Simulation summary

HCOOH(ads) → COOH(ads) + H(ads) on Mo(110) at a CH2CHCHCH2 precoverage of 1.8 nm⁻², 1.12 nm² cell / harmonic transition-state theory on optB88-vdW//rev-vdW-DF2 (remark: the same calculation in rev-vdW-DF2 missed its lab check on clean surfaces' barriers; the layer has a lower arrangement that the search missed; the barrier may be too high, as the path starts above the reactants' lowest state; any barrier to entering the layer is left out) / log10(sr) at 300 °C, with sr the reactive sticking coefficient without blocking by the layer: 0.0
(0001)-oriented β-Si3N4 with 6.0 NH2 and 6.0 NH surface species per nm², band of the rock of NH2 bonded to Hf (one mode per cell) at the reacting site after the step N-Hf(NH2)(NEtMe)2* + NH3 → N-Hf(NH2)2(NEtMe)* + HNEtMe (earlier: Hf(NEtMe)4 binds at N-H and loses NEtMe as HNEtMe, then NH3 replaces the grafted group's NEtMe with NH2, releasing HNEtMe), 1.5 nm² cell / r²SCAN+rVV10 (remark: such values missed their lab check in r2SCAN+rVV10; the product may have lower forms; less sure, as it couples to atoms that were held) / harmonic vibrational wavenumber ν̃: 504 cm⁻¹ / harmonic wavenumber after deuteration (H → D): 392 cm⁻¹
luzonite Ga3AlAs4 (P-43m), interstitial Li, an ordered alloy / HSE06 + a hydrogenic model with r²SCAN's band mass (remark: a lower state may be missing; this method missed its lab check) / donor level (1+/0) above Ev: 1.67 eV / donor level (1+/0) below Ec: 0.00 eV
cubic Pt (No. 225), surface step with line direction [010] on the (100) plane, unreconstructed, one layer high, from the vicinal (701) surface with terraces 13.7 Å wide / LDA on rescaled PBEsol geometries (remark: the same calculation in r2SCAN+rVV10 missed its lab check) / ledge formation energy per edge repeat unit: 269 meV / ledge energy per unit length: 69.0 meV/Å
CH3CH(CH2)CH3 adlayer on Al-terminated Ni2Al3(10-11), 1.21 nm² cell / optB88-vdW//rev-vdW-DF2 (remark: not checked against measurements; the surface itself rearranges; a forced packing, past saturation) / adsorbate formation energy averaged over the layer, 7.4 nm⁻², with chemical potentials set by CH4(g) and H2(g): 3.76 eV
appearance of WF5(thf)⁺ from gas-phase WF6(thf) by electron impact, with neutral F and 2 electrons as the other products, thf: tetrahydrofuran / PBE0-D3(BJ)//ωB97X-D3(BJ) (remark: not checked against measurements) / 0 K thermochemical limit for the reaction: 11.28 eV
(111)-oriented cubic SrTiO3 surface (No. 221), cubic perovskite structure, 15.8 Å slab, with a stepped cut in a cell of 5.52 × 9.57 Å, for the outermost O atom / r2SCAN meta-GGA (remark: in r2SCAN the structure is unstable, or nearly so, even before it's strained; may depend on the slab's thickness) / Bader effective charge Q: -1.16 e / closest O-Ti contact: 1.716 Å
bare Ir(111), band of the C-H stretch of CH3 bonded to O (the 2nd highest in wavenumber of 3 such; one mode per cell) at the reacting site before the step OMe* + H* → MeOH (earlier: MeOH dissociates at a bond to H), 1.0 nm² cell / rev-vdW-DF2 (remark: not checked against measurements) / IIR per cell (E ⊥ surface): 0.1 km/mol
InGaZnO4 (amorphous, low density, 5.24 g/cm³), O atom (neighbours Zn at 2.00 Å (which has 4 O), In at 2.05 Å (5 O), In at 2.14 Å (5 O), Zn at 2.18 Å (4 O)), defect-free, quenched sample 8, 1 eV broadening, energy scale calibrated to ZnO's measured peak / r²SCAN with a full core hole (remark: not checked against measurements; a learned potential made the glass) / O K-edge σ_abs at peak 1 of 3: 0.90 Mb / O K-edge absorption cross section at the 2nd of 3 peaks: 0.89 Mb / O K-edge XANES peak cross-section (peak 3 of 3): 0.36 Mb
cleavage of SiCl4* into SiCl3* + Cl* on a δ-Ni2Si(100) slab (cell axes b < a < c) terminated by Ni and pre-covered by 15.3 Si per nm², 1.05 nm² cell / harmonic transition-state theory on r²SCAN+rVV10//rev-vdW-DF2 (remark: the same calculation in rev-vdW-DF2 missed its lab check on clean surfaces' barriers) / log10 of the rate constant of the forward reaction in s⁻¹ at 200 °C: 3.5 / log10 of the rate constant of the forward reaction in s⁻¹ at 300 °C: 5.0 / log10 of the rate constant of the forward reaction in s⁻¹ at 400 °C: 6.1 / log10 of the reverse rate constant in s⁻¹ at 300 °C, per site at unit coverages: -1.5 / log10 of the reactive sticking coefficient at 300 °C: -7.0
splitting of Al(CH3)3* into Al(CH3)2* and CH3* on the aluminum-terminated (110) face of Al3Ta already carrying 8.6 adsorbed chlorine atoms per square nanometer, 1.4 nm² cell / harmonic transition-state theory on rev-vdW-DF2 (remark: this method missed its lab check on clean surfaces' barriers; the surface itself rearranges; the layer rearranges into a lower form than its reference; the layer has a lower arrangement that the search missed; counts from the reactant's rearranged layer; the top may be too high, as its layer is in a higher form than the reactant's; may include a further rebuilding of the surface; only an estimate, as no saddle converged) / log10 of the rate constant of the forward reaction in s⁻¹ at 200 °C: 2.3 / log10 of the rate constant of the forward reaction in s⁻¹ at 300 °C: 3.9 / log10 of the rate constant of the forward reaction in s⁻¹ at 400 °C: 5.0
PH3 adsorbed on fluorinated monoclinic ZrO2(001) with 7.5 bridging F per nm², coverage 0.93 per nm², intact / r²SCAN+rVV10 / E_def(surface): 0.12 eV / E_def(adsorbate): 0.06 eV / E_int between the deformed adsorbate and surface: -0.98 eV / nonlocal dispersion component of E_ads: -0.19 eV / ΔZPE_ads: 0.08 eV / highest normal-mode wavenumber of the adsorbate in the harmonic approximation: 2472 cm⁻¹
the gas-phase protolysis Al(C2H5)3 + HBr → Al(C2H5)2Br + C2H6 / PBE0-D3(BJ)//ωB97X-D3(BJ) (remark: the same calculation in ωB97M-V missed its lab check on activation energies) / enthalpy of activation at 298 K (singlet pathway, from separated reactants): -23.4 kJ mol⁻¹
gaseous In(allyl)Me2, name: (allyl)dimethylindium / ωB97M-V//ωB97X-D3(BJ) / In-centred 5p character of the orbital holding the additional electron in the structurally relaxed anion: 51 % / In-centred 5s character of the orbital holding the additional electron in the structurally relaxed anion: 18 % / C-centred 2p character of the orbital holding the additional electron in the structurally relaxed anion: 15 % / H-centred 1s character of the orbital holding the additional electron in the structurally relaxed anion: 5 % / contribution from outside the free atoms' occupied shells to the extra electron's orbital in the optimised anion: 7 % / root-mean-square orbital radius r_rms of the excess electron (relaxed anion): 2.4 Å
α-quartz GeO2, Ar interstitial (Ar_i), with the pure elements as reservoirs / HSE06 hybrid DFT (remark: a lower state may be missing; not checked against measurements) / E_form (EF at midgap): 3.01 eV / energetically most favorable charge state, Fermi level halfway between VBM and CBM: 0.00 e / defect formation energy of the 0 charge state for EF at the valence band edge: 3.01 eV
splitting of surface-bound MoCl5 into adsorbed MoCl4 and one chlorine adatom on the silicon-terminated (110) face of Mo3Si precovered with 17.7 molybdenum atoms per square nanometer, 1.35 nm² cell / RPBE//rev-vdW-DF2 (remark: a reactant or product has no intact minimum; the clean surface's value is doubtful; further bonds break past the saddle) / ΔETS relative to the clean surface (gas-phase reference for both): -4.18 eV